Computed values

When one He atom in amorphous AlN (at one cell's lowest site, centred 2.1 Å from the nearest atom of the undisturbed glass, closest contact He to Al 2.53 Å) is calculated with r2SCAN+rVV10 (remark: not checked against measurements; a learned potential made the glass; bonds of the glass change), the solution energy (relative to the free gas, negative if bound) is 0.39 eV and the zero-point energy correction to the solution energy is 0.06 eV.
We ran HSE06-D3(BJ)//r2SCAN+rVV10 on the reaction Cl* + H* → HCl(g) (recombinative desorption) at the two atoms of one dimer (Si-Cl and Si-H) on otherwise Cl-covered Si(001)-2×1 (2.36 nm² cell) (remark: not checked against measurements) and found that its overall reaction energy, products separated is 2.99 eV, its energy of reaction to the adsorbed products (desorption not included) is 2.39 eV and its desorption energy of the gas-phase product is 0.59 eV.
We ran r2SCAN+rVV10 on ZnMe2 adsorbed on bare wurtzite ZnO(10-10) (coverage 0.75 × 10¹⁴ cm⁻², molecular state) (remark: at best metastable, as a reacted form is lower in r2SCAN+rVV10) and found that its slab deformation energy is 0.46 eV, its deformation energy of the adsorbate is 0.65 eV, its adsorbate-surface interaction energy relative to the deformed fragments is -2.53 eV and its non-local dispersion part of the adsorption energy is -0.34 eV.
We ran a collision-limit estimate on CCSD(T)//PBE0-D3(BJ) on the gas-phase reaction InH3(py) → InH3 + pyridine (py: pyridine) (remark: not checked against measurements) and found that its maximum possible log10 k∞ at 200 °C, k∞ in s⁻¹ is 8.1, its maximum possible log10 k∞ at 300 °C, k∞ in s⁻¹ is 9.7 and its maximum possible log10 k∞ at 400 °C, k∞ in s⁻¹ is 10.8.
We ran r2SCAN+rVV10 on one Cu atom on free-standing monolayer 1H-MoS2 with a 21.8° tilt boundary of pentagons and heptagons, with S-S bonds (where it lands) and found that its QTAIM charge of Cu is 0.35 e, its Hirshfeld-partitioned spin magnetization on Cu is 0.00 μB, its net magnetic moment (spin) is 1 μB, its distance of closest approach between Cu and S atoms is 2.16 Å and its distance of closest approach between Cu and Mo atoms is 2.60 Å.
When a Si atom (bonded to 3 Si at 2.35 to 2.51 Å; 1.9 Å from the defect's centre; 5.8 Å into the Si from the interface) at a Si vacancy (charge 0; 5.1 Å into the Si from the interface) in a stack of Si4O5N2 on Si(001) is calculated with HSE06 ΔSCF (remark: atoms' shifts narrowly missed their lab check; one small model of the interface; the frozen core made Si's shifts 12% too large in test molecules), the Si 2p XPS chemical shift from the mean binding energy inside the defect-free silicon is 0.24 eV.
We ran transition-state theory on optB88-vdW//r2SCAN+rVV10 on (cyclopentadienyl)trimethoxohafnium adsorbed on bare (111) face of copper (lateral cell area 0.88 nm², under 10 Pa of gas) (remark: not checked against measurements) and found that its log10 of the fractional coverage of physisorbed or chemisorbed intact molecules in equilibrium with the gas at 250 °C, not counting reactions is -6.7.
We ran r2SCAN on an O atom (bonded to 1 In, 1 Ga and 1 Zn; 3.95 Å from the defect) at an O vacancy (charge 0; the missing O was bonded to 3 In and 1 Zn; nearest metals Zn at 1.8 Å, In at 2.1 Å, In at 2.6 Å, In at 2.7 Å and Ga at 3.1 Å) in a-In–Ga–Zn–O with cation ratio In:Ga:Zn = 4:2:3 (remark: not checked against measurements; a learned potential made the glass; with the core hole its sign may differ) and found that its initial-state O 1s core-level binding energy shift relative to the O average in the defect-free film is -0.27 eV and its defect-induced initial-state shift in the O 1s binding energy of the same atom is 0.06 eV.
We ran r2SCAN+rVV10//rev-vdW-DF2 on Ni(CH3CH(CH3)NCHCNCH(CH3)CH3) on the Si-terminated NiSi2(111) surface (remark: the same calculation in rev-vdW-DF2 missed its lab check) and found that its energy of formation from Ni(s), CH4(g), NH3(g) and H2(g) is 7.36 eV.
We ran HSE06 (partly with r2SCAN force constants) + T-matrix and Boltzmann transport on La on a lattice site in diamond (C) (defects of charge -1 at 1×10²⁰ cm⁻³, 300 K, single-mode relaxation time approximation, no scattering by free electrons or holes) (remark: the same calculation in r2SCAN missed its lab check on dopants that give free carriers; from a small supercell, whose images affect the defect strongly) and found that its phonon frequency at 50% thermal conductivity accumulation is 12 THz and its MFP below which phonons contribute 50% of the lattice thermal conductivity is 150 nm.
We ran r2SCAN on an O atom (bonded to 3 Ga; 3.58 Å from the defect) at an O vacancy holding one H (charge -1; as H on metal; the missing O was bonded to 4 Ga; nearest metals Ga at 1.7 Å, Ga at 2.0 Å, Ga at 2.2 Å, Ga at 2.2 Å and Ga at 3.3 Å) in amorphous In-Ga oxide (In:Ga = 1:2) (remark: not checked against measurements; a learned potential made the glass; it may ionize in a larger cell; metals trap two of the electrons, and in HSE06 such forms are almost never as stable as charge +1; without the cell's charged background, about 0.2 eV higher per unit of positive charge; with the core hole its sign may differ) and found that its initial-state O 1s core-level binding energy shift relative to the O average in the defect-free film is 0.59 eV and its defect-induced initial-state shift in the O 1s binding energy of the same atom is 0.10 eV.
We ran r2SCAN on substitutional Al on the Rh site at the Σ3 (112)[1-10] symmetric tilt grain boundary of CsCl-type RhAl (in place of an rhodium atom 1.4 Å from the boundary plane, one antisite atom per 0.87 nm²) (remark: not checked against measurements) and found that its ΔE_seg from a substitutional site in bulk RhAl (negative = attractive) is -1.30 eV.
We ran binary-encounter-Bethe (BEB) theory on Hartree-Fock orbitals with an ωB97M-V threshold on gaseous Mo(PF3)5 (name: pentakis(trifluorophosphine)molybdenum) (remark: not checked against measurements; Hartree-Fock's electronic state may differ from DFT's) and found that its electron-impact ionisation rate coefficient for Maxwellian electrons at kT = 2 eV is 6e-16 m³/s, its electron-impact ionisation rate coefficient for Maxwellian electrons at kT = 3 eV is 4e-15 m³/s, its electron-impact ionisation rate coefficient for Maxwellian electrons at kT = 5 eV is 2.4e-14 m³/s and its electron-impact ionisation rate coefficient for Maxwellian electrons at kT = 10 eV is 1.4e-13 m³/s.
When the reaction O-[C4H12NSi]* + HfCl4 → O-HfCl3* + [C4H12NSi]Cl at a full inhibitor layer of bis(dimethylamino)dimethylsilane (bound by SiMe2(NMe2)2 + H* → SiC4H12N* + C2H7N; 3.1 per nm²), less one molecule per cell, on amorphous Ta2O5 with 4.7 OH per nm² (1.27 nm² cell) is calculated with r2SCAN+rVV10 (remark: not checked against measurements; one patch of a glass that a learned potential made; other bonds change too; the slab has a lower form), the ΔE_rxn (separated reactants → separated products) is -0.87 eV.
We ran rev-vdW-DF2 on the reaction Al(N(CH3)2)3* → Al(N(CH3)2)2* + N(CH3)2* on Al-terminated Al3Ta(110) (remark: this method missed its lab check) and found that its reaction barrier measured from the adsorbed reactant is 0.74 eV and its apparent activation barrier, referenced to the gas-phase reactant is -2.22 eV.
When Al(111) slab, initially bare, with S surface coverage of 4.8 atoms per square nanometre (0.83 nm² supercell) is calculated with r2SCAN+rVV10, the mean Bader charge on adsorbed S coordinated to 3 Al at the fcc site is -1.63 e and the average distance between an added S atom in an fcc hollow and its 3 bonded Al neighbors is 2.341 Å.
When a Cl atom (bonded to Si and Co of the surface) of reacted SiMeCl3 (split into CH3Cl2Si (on Co and Si) and Cl (on Co and Si)) on pristine CoSi2(111) terminated by a complete Si–Co–Si triple layer (θ = 0.91 nm⁻²) is calculated with r2SCAN ΔSCF on r2SCAN+rVV10 geometries (remark: not checked against measurements; other products may be lower), the core-level Cl 2p3/2 binding-energy shift (relative to Cl bonded to Si in gaseous SiMeCl3, after adding the adsorbate-free surface's work function) is -2.13 eV, the initial-state part of the Cl 2p3/2 shift (relative to Cl bonded to Si in gaseous SiMeCl3, after adding the adsorbate-free surface's work function) is 1.00 eV and the final-state (screening) part of the Cl 2p3/2 shift (relative to Cl bonded to Si in gaseous SiMeCl3, after adding the adsorbate-free surface's work function) is -3.13 eV.
We ran optB88-vdW//r2SCAN+rVV10 on the reaction MoO2Cl2 → MoO2Cl* + Cl* at a full inhibitor layer of acetylacetone (enol) (bound by Hacac → C5H7O2* + ½ H2; 2.4 per nm²) on bare (111) face of platinum (surface cell area 1.67 nm²) (remark: not checked against measurements; a higher saddle may lie on the way; an unconfirmed saddle; the inhibitors move aside, over an unknown barrier) and found that its TS energy relative to separated reactants is -0.30 eV, its barrier height measured from the adsorbed state is 0.49 eV and its inhibitor-induced shift in transition-state energy (inhibited minus uninhibited surface, each at its best site) is 0.81 eV.
We ran r2SCAN+rVV10//rev-vdW-DF2 on the reaction W(CH2)(CH3)* → W(CH3)* + CH2* on Si-terminated tetragonal WSi2(112) (remark: this method puts whole depositions too far uphill; the surface itself rearranges) and found that its surface reaction energy ΔE, each adsorbate in its own cell is 0.15 eV.
When Si (Fd-3m) with Bi on 3.12% of the Si sites (1.5×10²¹ cm⁻³) (periodic array of neutral dopants, at the undoped r2SCAN lattice, no spin-orbit coupling) is calculated with HSE06 on r2SCAN geometries (remark: not checked against measurements), the doping-induced valence band edge shift (aligned at the host cores) is -0.043 eV, the VBM spectral weight is 97 %, the VBM weight on Bi is 6.8 %, the CBM shift upon doping, with host-core alignment is -0.211 eV, the unfolded spectral weight of the conduction band minimum is 84 % and the Bi contribution to the conduction band minimum is 11 %.
We ran HSE06 on r2SCAN geometries on an O atom (bonded to 3 In and 1 Zn; 3.14 Å from the defect) at an O vacancy holding two H (charge +2; as one H on metal and a hydroxyl; the missing O was bonded to 2 In and 2 Zn; nearest metals Zn at 1.9 Å, In at 2.0 Å, In at 2.3 Å, Zn at 3.0 Å and Zn at 3.5 Å) in amorphous ternary oxide containing indium and zinc in a mole ratio of 1 to 2 (remark: such values missed their lab check; a learned potential made the glass) and found that its NQCC C_Q for ¹⁷O is 2.14 MHz.
When Si substituting for Mo at the coincidence interface of tetragonal MoSi2(110) with TiN(001) (one antisite atom per 1.06 nm², matched at 6:12 surface cells, rotated by 1.7°, TiN strained by 2.7% and -3.8%) is calculated with r2SCAN (remark: this method missed its lab check; an idealized interface, with no sites tried inside the TiN), the change in work of separation per antisite atom from the Rice–Wang model, antisite on the TiN fracture surface, negative for embrittlement is 0.08 eV and the antisite-induced change in the work of separation per area, TiN fracture surface is 0.01 J m-2.
When polar orthorhombic (Pca21) ZrO2 with La on 6.25% of the cation sites, Al on 6.25% of the cation sites and compensating vacancies on 3.12% of the O sites (stress-free, one quasi-random Zr28La2Al2O62 cell, single domain, axis 1 the long one and 3 along the polarization as counted from fluorite) is calculated with PBEsol (remark: not checked against measurements; the polar phase is strongly distorted), the elastic stiffness coefficient c11 (Voigt notation) is 280 GPa, the elastic stiffness coefficient c22 (Voigt notation) is 320 GPa, the elastic stiffness coefficient c33 (Voigt notation) is 353 GPa, the elastic stiffness coefficient c23 (Voigt notation) is 119 GPa, the elastic stiffness coefficient c13 (Voigt notation) is 108 GPa and the elastic stiffness coefficient c12 (Voigt notation) is 115 GPa.
We ran transition-state theory on ωB97M-V//r2SCAN+rVV10 on the reaction O-H* + O-SiH3* → (O)2SiH2* + H2 (later ligand exchange; following O-H* + SiH3(NiPr2) → O-SiH3* + HNiPr2; the grafted Si is bonded to one O of the surface) on amorphous InGaZnO4 with a surface OH concentration of 6.9 per nm² (1.16 nm² supercell) (remark: r2SCAN+rVV10 missed its lab check on barriers; a higher saddle may lie on the way; may be largely strain; one patch of a glass that a learned potential made) and found that its log k (base 10, s⁻¹), 100 °C is -5.1, its log k (base 10, s⁻¹), 200 °C is -1.7, its log k (base 10, s⁻¹), 300 °C is 0.5 and its log k (base 10, s⁻¹), 400 °C is 2.1.
We ran ωB97M-V/SMD//B3LYP-D4 on the hydrolysis of the Si–C bond in Si(OH)3-C(SiH3)3 (a cluster model of SiC or SiCO) by water in aqueous solution (neat H₂O, direct path not via an adduct, 3 added explicit H₂O) (remark: this method missed its lab check) and found that its Gibbs free energy of the reactant complex relative to the separated reactants at 25 °C is 8.9 kJ/mol, its Gibbs energy of the transition state relative to the separated reactants (Si-O forms, Si-C breaks and 4 H transfers, 25 °C) is 126.4 kJ/mol and its Gibbs free energy of the product complex relative to the separated reactants at 25 °C is -58.3 kJ/mol.
We ran optB88-vdW//rev-vdW-DF2 on CH3NHCH2CH2N(CH3)CH3(ads) → CH3N(CH3)CH2CH2NCH3(ads) + H(ads) on NiSi(111) with mixed Ni/Si termination (remark: not checked against measurements) and found that its surface reaction energy ΔE, each adsorbate in its own cell is -0.77 eV.
When a Mg-on-Ga substitution in beta-Ga2O3 (C2/m) (charge 0, spin 1/2, on the Ga site with 6 O at a mean 2.00 Å, about C1 symmetry, nucleus: O with 2 Ga at 1.92 to 2.09 Å and 1 Mg at 2.15 Å, with the most spin) is calculated with r2SCAN on HSE06 geometries, the eQV_zz/h at the ¹⁷O nucleus is -10.8 MHz and the integrated spin magnetization in the atom's Voronoi volume is 0.724 electrons.
We ran r2SCAN+rVV10 on w-GaN:Y with Y at 8.33% of cation sites ((0001) layer biaxially strained by -3%, one Ga44Y4N48 quasirandom cell, no configurational averaging) (remark: not checked against measurements) and found that its kt2 (electromechanical coupling) is 0.9 %.
When the gas-phase dissociative electron attachment e⁻ + SiMe2(SiMe3) → SiMe2⁻ + SiMe3 is calculated with CCSD(T)//ωB97X-D3(BJ) (remark: not checked against measurements), the thermodynamic energy threshold E_thr at 0 K is 1.90 eV.
We ran rev-vdW-DF2 on the reaction HN(CH3)2* → N(CH3)2* + H* on Al/Sc-terminated Al3Sc(111) (remark: this method missed its lab check) and found that its reaction barrier measured from the adsorbed reactant is 1.06 eV and its apparent activation barrier, referenced to the gas-phase reactant is -0.09 eV.
We ran transition-state theory on HSE06-D3(BJ)//r2SCAN+rVV10 on the reaction O-H* + MoCl5 → O-MoCl4* + HCl at a full inhibitor layer of 1,3-dimethylimidazol-2-ylidene (bound by IMe + H* → C5H9N2*; 0.7 per nm²) on amorphous SiO2 with 4.1 OH per nm² (1.45 nm² cell, gas at 10 Pa) (remark: not checked against measurements; one patch of a glass that a learned potential made; the slab has a lower form; with estimated vibrations) and found that its log10(r_net / s⁻¹) per site at 250 °C, competing reactions neglected is -6.3, its log10(r_net / s⁻¹) per site at 400 °C, competing reactions neglected is -1.9 and its log10(r_net / s⁻¹) per site at 550 °C, competing reactions neglected is 0.7.
We ran r2SCAN on HSE06 geometries on the Si self-interstitial in beta-Si3N4 (P63/m) (charge -1, spin 1/2, about Cs symmetry, nucleus: N with 3 Si at 1.73 to 1.75 Å, 2.96 Å from the atom with the most spin, mean of 2 alike) (remark: in a test radical the isotropic part was over 25% off the all-electron value) and found that its ¹⁴N isotropic hyperfine coupling constant is 3.66 MHz and its ¹⁴N dipolar HFCC A_dip (A∥ = A_iso + 2A_dip) is 1.29 MHz.